dissociative attachment process e + CoF<sub>3</sub> → F⁻ + CoF<sub>2</sub> in the gas phase
functional: ωB97M-V//ωB97X-D3(BJ)
remark: not checked against measurements
minimum energy thermochemically required for the reaction at 0 K: -0.43 eV

antipolar o-ZrO<sub>2</sub> (Pbca) with Te substituted at 3.12% of the cation sites, stress-free, one quasi-random Zr31TeO64 cell
functional: r²SCAN+rVV10
remark: not checked against measurements
shortest pseudocubic lattice parameter: 5.042 Å
b<sub>pc</sub> (a<sub>pc</sub> ≤ b<sub>pc</sub> ≤ c<sub>pc</sub>): 5.093 Å
longest cell edge in the pseudocubic setting: 5.269 Å

TaC (Fm-3m), migration of the Ta vacancy, self-diffusion
functional: DFT (r2SCAN)
relaxation volume in the lowest-energy state: -2.3 Å³
relaxation volume at the saddle point: 5.7 Å³

Lu<sub>2</sub>Ni<sub>2</sub>Al (Immm), r2SCAN structure, axes a < b < c
functional: hybrid DFT (HSE06)
ballistic conductance per unit area across the (111) plane: 0.586 ×10¹⁵ S/m²

gas-phase dissociative electron attachment e⁻ + BMe2F → BMe2 + F⁻
functional: r²SCAN-D4//ωB97X-D3(BJ)
remark: not checked against measurements
minimum energy thermochemically required for the reaction at 0 K: 3.84 eV

the aqueous cleavage of the Si-N bond of SiF3-NHSiH3 (a cluster model of silicon nitride) by HF, 3 further explicit waters, etchant at 1 mol/L, associative path
functional: LC-ωPBE-D3(BJ)/SMD//B3LYP-D4
remark: this method missed its lab check; ωB97M-V's Si-N barriers are far below those from measured etch rates
ΔG‡ at 25 °C (maximum rise in G from the reactants or any prior minimum): 47.4 kJ/mol
log10 of the per-bond transition state theory rate in s⁻¹ at 25 °C in 1 M etchant: 4.5

Si<sub>27</sub>C<sub>18</sub>O<sub>45</sub>H<sub>54</sub> supercell representing low-k OSG (SiCOH) with 2 terminal methyls per 3 Si, one CH4 molecule, at one cell's lowest site, centred 2.58 Å from the nearest atom of the undisturbed glass, closest contact H to H 2.34 Å, at rest
functional: r²SCAN+rVV10
remark: the glass is a bond-switching model
rigid-host harmonic frequency ω of guest mode 13 (in descending order of frequency): 130 cm^-1
rigid-host harmonic frequency ω of guest mode 14 (in descending order of frequency): 130 cm^-1
rigid-host harmonic frequency ω of guest mode 15 (in descending order of frequency): 80 cm^-1

a-InZnO (In:Zn = 1:2), Zn atom (bonded to 4 O; 3.58 Å from the defect) at interstitial H (charge -1; as H on metal; nearest metals Zn at 1.6 Å, In at 2.0 Å, Zn at 2.3 Å, Zn at 2.8 Å and In at 3.3 Å)
functional: LAK on r²SCAN geometries
remark: such values missed their lab check; a learned potential made the glass; usually not the lowest form at this charge
nuclear quadrupole coupling constant C_Q of ⁶⁷Zn: 24.0 MHz

interstitial O in amorphous In-Ga-Zn oxide (In:Ga:Zn = 10:1:1), at a site where it rests at charge 0 as a peroxide ion, with O bonded to Zn at 2.10 Å, In at 2.28 Å, and O bonded to In at 2.18 Å, In at 2.19 Å, In at 2.37 Å
functional: DFT (r2SCAN)
remark: a learned potential made the glass; not checked against measurements, and a related check on crystals missed; a single hole may be bound too weakly; one site in one model; includes a lasting rearrangement of the glass
effective correlation energy U_eff: -0.55 eV

polar orthorhombic (Pca21) HfO2 with Y on 6.25% of the cation sites, Ce on 3.12% of the cation sites and compensating vacancies on 1.56% of the O sites, stress-free, one quasi-random Hf29Y2CeO63 cell, uniform polarization reversal through the tetragonal structure
functional: DFT-PBEsol
remark: the same calculation in r2SCAN+rVV10 missed its lab check; real films switch at far lower fields
ideal coercive field from the steepest point of the switching energy profile, forward: 13.5 MV/cm
backward-switching intrinsic E<sub>c</sub>, from the steepest gradient of the energy–polarization path: 10.5 MV/cm

8-formula-unit perovskite SrTiO<sub>3</sub> cell containing 2 Y in place of Sr and 1 vacant Sr site, lowest arrangement found, stress-free, space group Pmm2, pseudocubic axes a ≤ b ≤ c
functional: PBEsol on r²SCAN+rVV10 geometries
remark: not checked against measurements
average Born effective charge of Ti along the a axis: 6.78 e
mean Born effective charge Z*<sub>bb</sub> of Ti: 6.79 e
average Born effective charge of Ti along the c axis: 5.17 e
average Born effective charge of O along the a axis: -3.12 e
mean Born effective charge Z*<sub>bb</sub> of O: -3.12 e
average Born effective charge of O along the c axis: -2.58 e

amorphous HfO<sub>2</sub> with 6.7 OH/nm², (cyclopentadienyl)tris(dimethylamido)hafnium adsorbed on a full inhibitor layer of 2,2,6,6-tetramethyl-3,5-heptanedione (enol) (bound by Hthd + OH* → C11H19O2* + H2O; 1.7 per nm²), less one molecule per cell,, 1.19 nm² cell
functional: ωB97M-V//r²SCAN+rVV10
remark: not checked against measurements; one patch of a glass that a learned potential made
E<sub>ads</sub> of the molecule (negative = bound): -1.32 eV

4H-SiC (P63mc), B on Si's site next to interstitial C, 4H polytype, charge -1, on the Si site with 4 C at 1.88 to 1.89 Å, atom: B with 3 C at 1.48 to 1.61 Å, part of the defect
functional: PBEsol ΔSCF on r²SCAN geometries
remark: such values missed their lab check, which had only other elements
B 1s XPS chemical shift vs. B on the Si site (q = -1): -0.58 eV

amorphous In-Ga-Zn oxide (In:Ga:Zn = 2:1:2), In atom (neighbours O at 2.10, 2.13, 2.18, 2.34 and 2.46 Å; H at 1.92 Å; nearest metal In at 3.07 Å; 1.92 Å from the defect) at an O vacancy holding two H (charge +2; as one H on metal and a hydroxyl; the missing O was bonded to 2 In and 2 Zn; nearest metals In at 2.2 Å, In at 2.6 Å, Zn at 2.7 Å, Zn at 3.0 Å and In at 3.8 Å)
functional: HSE06 ΔSCF on r²SCAN geometries
remark: not checked against measurements; a learned potential made the glass; the structure isn't a minimum in HSE06; without the cell's charged background, about 0.2 eV higher per unit of positive charge
In 3d binding energy relative to the average for indium in the defect-free film: 0.17 eV

H/t-MoSi<sub>2</sub>(112) adlayer system with atomic H on the Si termination, 1.24 nm² cell
functional: r²SCAN+rVV10//rev-vdW-DF2
remark: not checked against measurements
E<sub>f</sub> per adsorbate at 0.8 nm⁻² (average, referenced to H<sub>2</sub>(g)): -0.63 eV
E<sub>f</sub> per adsorbate at 2.4 nm⁻² (average, referenced to H<sub>2</sub>(g)): -0.54 eV
E<sub>f</sub> per adsorbate at 4.8 nm⁻² (average, referenced to H<sub>2</sub>(g)): -0.44 eV
E<sub>f</sub> per adsorbate at 7.3 nm⁻² (average, referenced to H<sub>2</sub>(g)): -0.41 eV
E<sub>f</sub> per adsorbate at 9.7 nm⁻² (average, referenced to H<sub>2</sub>(g)): -0.41 eV
E<sub>f</sub> per adsorbate at 12.1 nm⁻² (average, referenced to H<sub>2</sub>(g)): -0.31 eV

gas-phase dissociative ionization e⁻ + GaH3(NCMe) → GaH3 + MeCN⁺ + 2 e⁻, NCMe: acetonitrile
functional: CCSD(T)//ωB97X-D3(BJ)
remark: not checked against measurements
minimum energy thermochemically required for the reaction at 0 K: 12.73 eV

surface step AlH<sub>3</sub>* + ScBr<sub>3</sub>* → AlH<sub>3</sub>Br* + ScBr<sub>2</sub>* on the Al/Sc-terminated (111) face of Al<sub>3</sub>Sc
functional: rev-vdW-DF2
remark: the saddle is only one stage's, and another may be higher; DFT didn't follow the whole path
breaking Sc-Br bond distance at the TS: 3.50 Å
transition-state Al–Br distance for the bond being formed: 2.47 Å
imaginary frequency of the transition state (magnitude, rigid slab): 32 cm^-1
Bader charge on the adsorbate in the transition state (net): -1.04 e
ZPE correction to the forward barrier: 0.04 eV

an O vacancy with added H near the interface of amorphous HfO2 on amorphous In3GaZn2O8, 5.1 Å into the amorphous HfO2 from interface 1
functional: HISS
remark: one site in one model; the defect moves or rebonds away from this site; a lower structure may be missing; the passivant doesn't stay bonded at the defect; not checked against measurements
E<sub>bind</sub> of H (isolated-atom reference, positive = stable against loss of the atom), E<sub>F</sub> at the amorphous In<sub>3</sub>GaZn<sub>2</sub>O<sub>8</sub> VBM: 5.35 eV
energy released on binding a free H atom, with the Fermi level at mid-gap of amorphous In<sub>3</sub>GaZn<sub>2</sub>O<sub>8</sub>: 3.76 eV

H<sub>3</sub>PO<sub>4</sub>-mediated Ga–O bond scission in the Ga<sub>2</sub>O<sub>3</sub> model cluster Ga(OH)F(H<sub>2</sub>O)-OGa(OH)<sub>2</sub>(H<sub>2</sub>O) in water, 3 further explicit waters, etchant at 1 mol/L, an alternative to the lowest path found, a path on which the metal first binds the new group
functional: r²SCAN-D4/SMD//B3LYP-D4
remark: this method missed its lab check; the metal has fewer neighbors than in many solids, so may react far more easily than its film; the metal may hold too few waters; ωB97M-V's barriers on metals are below measured ones; forms with a further bridge, which can be much lower, were left out
ΔG‡ at 25 °C (maximum rise in G from the reactants or any prior minimum): 46.4 kJ/mol

Mo(110) with 8.0 F per nm² on its terrace, etch step *MoF3 + *F → MoF4(g) (the Mo is an adatom, and takes F from the terrace), 1.12 nm² cell
functional: rev-vdW-DF2//r²SCAN+rVV10
remark: not checked against measurements
energy barrier: 0.35 eV
transition-state energy relative to the adsorbed products: 0.62 eV

a-GaZnO (Ga:Zn = 5:1), Zn atom (bonded to 5 O at 1.96 to 2.12 Å), defect-free, quenched sample 1
functional: r²SCAN with semicore states
remark: such values missed their lab check; a learned potential made the glass
nuclear quadrupole coupling constant C_Q of ⁶⁷Zn: 28.3 MHz

ring opening of adsorbed cyclo[CH(O)CHCHCHCH] to CHCHCHCHCHO* on Co(0001)
functional: harmonic transition-state theory on r²SCAN+rVV10//rev-vdW-DF2
remark: the same calculation in rev-vdW-DF2 missed its lab check on barriers
base-10 logarithm of the forward reaction rate constant in s⁻¹ at 200 °C: 6.1
base-10 logarithm of the forward reaction rate constant in s⁻¹ at 300 °C: 7.3
base-10 logarithm of the forward reaction rate constant in s⁻¹ at 400 °C: 8.2
common logarithm of the rate constant of the back reaction in s⁻¹ at 300 °C: 6.5

Sr<sub>5</sub>Ti<sub>4</sub>O<sub>13</sub> (Ruddlesden-Popper), (001) film clamped to the lattice of SrRuO3, space group Ccc2, the ideal Ruddlesden-Popper cell's axes a ≤ b
functional: PBEsol on r²SCAN+rVV10 geometries
remark: this method missed its lab check; its symmetry isn't settled
ion-clamped dielectric constant in the a direction: 5.85
high-frequency dielectric constant along b: 5.85
ε<sub>∞</sub> along c: 5.67

a-InZnO (In:Zn = 1:3), O atom (bonded to 1 In and 3 Zn; to 1 In and 4 Zn without the defect; 3.40 Å from the defect) at interstitial H (charge +1; as a hydroxyl; nearest metals Zn at 2.3 Å, Zn at 2.3 Å, Zn at 2.5 Å, Zn at 2.5 Å and In at 2.6 Å)
functional: DFT (r2SCAN)
remark: such values missed their lab check; a learned potential made the glass
C_Q(¹⁷O): -2.28 MHz
quadrupolar asymmetry: 0.86

Cl-loss channel forming TaCl<sub>3</sub>⁻ in DEA to gaseous TaCl<sub>4</sub>
functional: CCSD(T)//ωB97X-D3(BJ)
remark: not checked against measurements; a ground state's spin is unsure
minimum energy thermochemically required for the reaction at 0 K: 2.96 eV

H<sub>3</sub>PO<sub>4</sub>-mediated W–O bond scission in the WO<sub>3</sub> model cluster WO<sub>2</sub>(OH)-OWO<sub>2</sub>OH in water, 3 further explicit waters, etchant at 1 mol/L, a path on which the metal first binds the new group
functional: LC-ωPBE-D3(BJ)/SMD//B3LYP-D4
remark: this method missed its lab check; includes the metal's uptake of water; the metal may hold too few waters; forms with a further bridge, which can be much lower, were left out
ΔG of the reactant complex vs. separated reactants (25 °C): -32.6 kJ/mol
activation free energy from the separated reactants to the first transition state (W–O bond formation) at 25 °C: -26.5 kJ/mol
relative free energy ΔG of IM1 at 25 °C (bond still intact, new ligand other than water at the metal centre, separated reactants taken as zero): -36.5 kJ/mol
free energy of the second transition state (formation of the W–O bond) relative to the isolated reactants at 25 °C: -16.6 kJ/mol
ΔG(separated reactants → Int2) at 25 °C, with the bond still intact and a new ligand other than water on the metal: -20.6 kJ/mol
ΔG of the product complex vs. separated reactants (25 °C): -0.8 kJ/mol

β-Si3N4 (P63/m), interstitial N, net spin 1 μB at charge +2 and 0 μB at charge +1
functional: DFT (r2SCAN)
remark: one charge would lose its carrier to a band; such values missed their lab check
ħΩ (charge +2, +2/+1 configuration coordinate): 38 meV
Franck–Condon energy E<sub>FC</sub> in final charge state +1, from the ground-state geometry of initial charge state +2: 1.06 eV
electron–phonon coupling strength (Huang–Rhys factor) in charge state +1, from the geometry of charge state +2: 20
ħΩ (charge +1, +2/+1 configuration coordinate): 47 meV
emission linewidth at 0 K for electron capture by the +2 charge state: 0.43 eV

pristine AlN(10-10), ordered monolayer of the thiol C18H38S (R-SH → RS* + H*, R = octadecyl, H* on a surface anion), 3.24 molecules per nm², 1 per cell
functional: optB88-vdW on rev-vdW-DF2 geometries
remark: not checked against measurements
average reaction energy per adsorbate (uncoated surface and gas as reference, negative = favourable): -5.04 eV

gas-phase reaction [RhCl(CO)2]2 → 2 RhCl(CO)2
functional: a collision-limit estimate on ωB97M-V//PBE0-D3(BJ)
remark: not checked against measurements
upper bound on log10(k∞/s⁻¹) at 200 °C: -7.1
upper bound on log10(k∞/s⁻¹) at 300 °C: -2.3
upper bound on log10(k∞/s⁻¹) at 400 °C: 1.1

dissociation of adsorbed H<sub>2</sub>O into adsorbed OH and H on O-precovered Rh(111) (7.9 O atoms per nm²), 1.01 nm² cell
functional: harmonic transition-state theory on optB88-vdW//rev-vdW-DF2
remark: the same calculation in rev-vdW-DF2 missed its lab check on clean surfaces' barriers; the barrier may be too high, as the path starts above the reactants' lowest state; the layer rearranges into a higher form than its reference, and a lower one may exist; the search may have missed a lower arrangement of the layer
log₁₀ of the reaction probability per gas-surface collision at 300 °C, without blocking by the layer: -16.1

amorphous mixed oxide of indium, gallium and zinc in the atomic proportions 4:2:3, O atom (bonded to 2 In and 1 Zn at 1.95 to 2.12 Å), defect-free, quenched sample 3
functional: HSE06 on r²SCAN geometries
remark: such values missed their lab check; a learned potential made the glass
C_Q(¹⁷O): 6.34 MHz

Ge (Fd-3m), intrinsic-type stacking fault on the (111) plane, under 3% compressive strain along the plane's normal, counting the work against that constant stress, repeated every 45 Å
functional: TASK on r²SCAN geometries
remark: not checked against measurements; a shift away from the gap comes only from the repetition
calculated BGN: 0.088 eV
ΔE<sub>v</sub> relative to the perfect crystal: -0.033 eV
conduction band offset relative to the perfect crystal (positive upward): -0.121 eV